First-principles data

Ag3Pt4W (I4/mmm) / TM / density of states within about 0.2 eV of the Fermi level: 0.559 states/eV per atom
Sc2AsTe (R-3m), ε_[11-20] = +3%, uniaxial / PBEsol / density of states within about 0.2 eV of the Fermi level: 0.478 states/eV per atom / mean Fermi velocity: 4.601 10⁵ m/s / energy relative to the unstrained cell: 6.453 meV/atom / uniaxial stress, positive in tension: 3.081 GPa
Ta2Ru4CoNi (P4/mmm), -2% uniaxial strain along [001] / HSE06 / density of states within about 0.2 eV of the Fermi level: 0.609 states/eV per atom
Hf2IrRhMn2Ga2 (P-4m2) / r2SCAN / density of states within about 0.2 eV of the Fermi level: 0.820 states/eV per atom / spin polarisation near the Fermi level: -41.59 % / largest spin moment on one atom: 3.860 μB